Simulation summary

Task: estimate the r2SCAN result for BaTa₂As₂ [I4/mmm, tetragonal].
Answer: electron occupation of the 4p subshell per arsenic atom 4.0 and mean energy of the filled arsenic 4p states measured from the Fermi level -3.42 eV

Q: What does r2SCAN give for ScMoGe [P4/nmm, tetragonal]?
A: The electron occupation of the 3d subshell per scandium atom is 1.9, the mean energy of the filled scandium 3d states measured from the Fermi level is -1.60 eV, the electron occupation of the 4d subshell per molybdenum atom is 5.3, the mean energy of the filled molybdenum 4d states measured from the Fermi level is -2.74 eV, the electron occupation of the 4s subshell per germanium atom is 1.4 and the mean energy of the filled germanium 4s states measured from the Fermi level is -9.25 eV.